{"compound": "amorphous Ga-Zn-O with Ga:Zn = 1:2", "system": "Zn atom (with a share of the trapped electrons; neighbours O at 2.01, 2.04 and 2.08 Å; nearest metal Zn at 2.50 Å; 1.87 Å from the defect) at an O vacancy with one H 3.9 Å away (charge -1; as H on metal; the missing O was bonded to 4 Zn; the metals nearest to the vacant site are Zn at 1.6 Å, Zn at 1.8 Å, Zn at 1.9 Å, Zn at 2.1 Å and Zn at 2.9 Å)", "method": "r²SCAN", "remark": "not checked against measurements; a learned potential made the glass; it may ionize in a larger cell; metals trap two of the electrons, and in HSE06 such forms are almost never as stable as charge +1; without the cell's charged background, about 0.2 eV higher per unit of positive charge; with the core hole its sign may differ", "initial-state Zn 1s binding-energy shift (relative to its element's mean in the defect-free film) [eV]": 0.54, "initial-state Zn 1s binding-energy shift (relative to the same atom without the defect) [eV]": 0.94}
{"compound": "amorphous Ga-Zn-O with Ga:Zn = 1:5", "system": "Zn atom (bonded to 4 O; 3.99 Å from the defect) at an O vacancy holding one H (charge -1; as H on metal; the missing O was bonded to 4 Zn; nearest metals Zn at 1.6 Å, Zn at 1.8 Å, Zn at 2.1 Å, Zn at 2.3 Å and Zn at 3.1 Å)", "method": "r²SCAN", "remark": "not checked against measurements; a learned potential made the glass; it may ionize in a larger cell; metals trap two of the electrons, and in HSE06 such forms are almost never as stable as charge +1; without the cell's charged background, about 0.2 eV higher per unit of positive charge; with the core hole its sign may differ", "initial-state Zn 1s binding-energy shift (relative to its element's mean in the defect-free film) [eV]": -0.04, "initial-state Zn 1s binding-energy shift (relative to the same atom without the defect) [eV]": 0.14}